Calculations on a free-standing (010) slab of polar orthorhombic (Pca21) ZrO2 with 6 cation layers (substitutions of 2 N for 3 O on both sides, 1 per 27 Å² cell on each, polar c-axis) with LDA on r²SCAN+rVV10 geometries (remark: not checked against measurements; the bare film is only metastable) yield a ΔE_rxn for the bare film reacting with NH3 to release H2O, per 3 O exchanged for 2 N (negative = exothermic) of 4.740 eV.
With LDA, we obtain for monolayer AlInS3 in the α-In2Se3 structure with atomic sequence S–Al–S–In–S from bottom to top (centred-middle-anion AbCaB stacking, both metals sixfold, relaxed cell, referenced to the polar form with its fourfold metal below) (remark: not checked against measurements) an energy difference ΔE with respect to the polar phase of 56.41 meV per 5-atom cell.
Calculations on F-43m ZnSe containing 6.9×10²⁰ cm⁻³ of N_Se defects (3.12% of Se sites) (neutral dopants on a regular lattice, r2SCAN cell of the dopant-free crystal, SOC off) with r2SCAN (remark: not checked against measurements) yield a valence band maximum minus Fermi energy for the pristine crystal with an equal number of holes in the rigid-band picture of 0.143 eV and a DOS at the Fermi level in the rigid-band approximation (undoped host, same hole density) of 7.3e+21 per eV per cm³.
Calculations on hafnium in place of an tungsten atom in amorphous Ta40W35Si25 (averaged over sites) with r2SCAN (remark: not checked against measurements; a learned potential made the glass; only 2 sites gave a value) yield a substitutional energy with respect to bulk hafnium and bulk tungsten of -0.21 eV.
Calculations on one Sc dopant at a first-layer W lattice site of the W(110) slab with rev-vdW-DF2 (remark: this method missed its lab check on pure metals) yield an energy to replace one tungsten atom with scandium using the elemental solids as reservoirs of -1.13 eV and a segregation energy E_seg with respect to the same type of site at a depth of 4.4 Å (negative if this site is favoured) of -1.10 eV.
Calculations on the reaction Al* + F* + CH3SH(g) → Al(SCH3)* + HF(g) at a top Al atom (originally bonded to 6 F) on 6-fold site of α-AlF3(01-12) (1.92 nm² surface cell) with HSE06-D3(BJ)//r²SCAN+rVV10 (remark: not checked against measurements) yield a ligand uptake energy (negative = exothermic) of 0.67 eV.
With rev-vdW-DF2, we obtain for the transition state for diffusion of C into the Ru(10-11) surface (1.5 C atoms/nm², between its most stable site up to 2.15 Å deep and that 2.15 to 4.3 Å deep) a lower of the two C vibrational frequencies perpendicular to the path (host atoms fixed) of 672 1/cm and a frequency ν of the stiffer of the two C vibrations perpendicular to the diffusion path, host held fixed of 883 1/cm.
With PBEsol, we obtain for the band of the antisymmetric C-H stretch of CH3 bonded to Si (the lower in wavenumber of 2 such; 2 modes per cell) at the reacting site after the step O-H* + O-SiMe2(NMe2)* → (O)2SiMe2* + HNMe2 (earlier: SiMe2(NMe2)2 binds at O-H and loses NMe2 as HNMe2) on hydroxylated α-Al2O3(0001) surface with 15.3 bridging OH groups per nm² (cell area 1.4 nm²) (remark: not checked against measurements; the product may have lower forms) an infrared intensity per cell for polarization perpendicular to the surface of 7.0 km/mol.
Calculations on P_Sb in Al8SbAs7 (F-43m, cubic) (ordered phase of the alloy, optimal growth conditions for incorporation, chemical potentials of -0.95 eV (P) and 0 eV (Sb) relative to their elemental references) with r²SCAN with HSE06 band edges (remark: not checked against measurements) yield an E_form at the VBM (q = 0) of -0.36 eV and a formation energy with the Fermi level at midgap of -0.36 eV.
With RPBE at r²SCAN's lattice, we obtain for Mg on In's site next to N on O's site in bixbyite In2O3 (Ia-3) (charge +2, C1 symmetry) a N-O bond distance at the defect site of 1.272 angstrom and an average distance between the defect Mg atom and 3 neighboring O atoms of 2.012 angstrom.
Calculations on the reaction Ga-O-H* + SiH3(NiPr2) → Ga-O-SiH3* + HNiPr2 (next cycle's ligand exchange; following O-H* + GaMe3 → O-GaMe2* + CH4 and then O-GaMe2* + H2O → O-GaMe(OH)* + CH4 and then O-GaMe(OH)* + H2O → O-Ga(OH)2* + CH4; the grafted Ga is bonded to one O and one OH of the surface) on OH-terminated α-cristobalite SiO2(101) with 4.9 OH nm⁻² as single silanols (1.63 nm² supercell) with HSE06-D3(BJ)//r²SCAN+rVV10 (remark: the reference surface relaxed to a lower form; the starting fragment isn't quite the equation's) yield a calculated E_gap (thin slab, incl. surface states, before reaction) of 7.07 eV, a slab HOMO energy vs. vacuum before reaction of -8.57 eV, a pre-reaction slab LUMO (vs. vacuum) of -1.50 eV, a calculated band gap of the thin slab after the reaction step (surface states included, any gas-phase product removed) of 6.53 eV, an energy of the slab's highest occupied state with respect to vacuum after reaction and desorption of any gaseous byproduct of -8.12 eV and a slab ε_LUMO referenced to the vacuum level (after the step, any evolved gas removed) of -1.59 eV.
Calculations on a single adatom of Fe at a step of type A (square microfacet) on Pd(111) with r²SCAN+rVV10 (remark: this method missed its lab check on metal adatoms; the adatom is metastable, as it's lower once it enters or rearranges the surface; the slab's magnetism may be an artefact) yield an adatom binding energy at the foot of the step, relative to the free atom (negative if bound) of -5.152 eV.
Calculations on the band of the O-H stretch of weakly hydrogen-bonded OH bonded to Ga (one mode per cell) at the reacting site after the step O-H* + MoO2Cl2 → O-MoO2Cl* + HCl on OH/H-terminated GaAs(110) (one OH on each surface Ga, one H on each surface As) (cell area 1.4 nm²) with rev-vdW-DF2 (remark: the product may have lower forms) yield a harm. freq. of 3579 1/cm.
With DD-r²SCAN + one-dimensional multiphonon theory with HSE06 coupling, we obtain for the As_Si–As_Si center in silicon (spin-polarized, total moment 0 μB at charge state +2 and 1 μB at charge state +1) (remark: the pair isn't bound at some charges; from an extrapolated curve; other routes probably dominate; such values missed their lab check badly, and real capture can be far faster) an electron capture cross-section σ_n at 300 K via direct multiphonon emission, defect charge q = +2 before capture of 1.5e-18 cm².
Calculations on the La_Zr–La_Zr center in HZO (Pc, monoclinic) (polar orthorhombic phase, Hf and Zr in alternate (001) planes, charge -1, spin 1/2, about C1 symmetry, nucleus: La with 8 O at 2.30 to 2.85 Å, part of the defect, 2.3 Å from the atom with the most spin) with DD-PBE0 on HSE06 geometries (remark: this charge is never the stable one; the isotropic part lacks core polarization) yield a ¹³⁹La isotropic hyperfine coupling constant of 102 MHz and an axial component T of the ¹³⁹La A-tensor (A∥ = a_iso + 2T) of 53.3 MHz.
Calculations on a (111)-oriented rock-salt MgO/ZnO superlattice (cation planes per layer: 3/1, stress: 0, space group: R-3m, axes: pseudocubic, a ≤ b ≤ c) with PBEsol on r²SCAN+rVV10 geometries (remark: this method missed its lab check) yield an a-axis high-frequency permittivity ε_∞ of 3.56, a b-axis optical permittivity of 3.56 and an electronic (ion-clamped) permittivity along c of 3.56.